Computed values

| crystal | symmetry | system | method | quadrupole coupling constant of ⁶⁷Zn [MHz] | asymmetry parameter of the electric-field-gradient (EFG) tensor | Voronoi spin population of the atom [electrons] | s-orbital spin population in the atom's PAW sphere [electrons] | p-projected spin magnetization within the atom's PAW sphere [electrons] | d-projected spin magnetization within the atom's PAW sphere [electrons] |
|---|---|---|---|---|---|---|---|---|---|
| wurtzite ZnO | #186 | N_O–In_Zn center, charge +1, spin 1/2, about C1 symmetry, nucleus: Zn with 3 O at 1.96 to 1.99 Å and 1 N at 1.98 Å, 1.98 Å from the atom with the most spin | HSE | 8.45 | 0.45 | 0.017 | -0.004 | -0.001 | 0.021 |